Computed values

Calculations on the neutral iridium self-interstitial (Ir_{i}) in trigonal IrSc3Te2Y3 [#157] (relative to the pure elements, supercell of 27 atoms) with BLYP (remark: doubtful: it includes the strain energy of another functional's geometry) yield a formation enthalpy of -0.17 eV. With SG4, we obtain for a neutral missing hafnium atom (v_{Hf}) (site 2 of 2) in tetragonal C5Hf3Zr2 [#139] (relative to the pure elements, supercell of 50 atoms) (remark: doubtful: it includes the strain energy of another functional's geometry) a formation enthalpy of 9.93 eV. Calculations on a neutral missing gold atom (v_{Au}) (site 1 of 2) in triclinic Au4BiIn10 [#2] (relative to the pure elements, supercell of 30 atoms) with DFT-LDA (remark: doubtful: it includes the strain energy of another functional's geometry) yield a formation enthalpy of 1.21 eV. Calculations on a neutral O interstitial in SrMg2Ti2O7 [Imm2] (24-atom cell, from the pure elements) with SevenNet-l3i5 (machine-learned potential) yield a formation enthalpy of 1.28 eV.